First-principles data

Q: What does r²SCAN give for Y5Ru3 [I4/mcm]?
A: The magnetic moment is 0.00 μB per atom.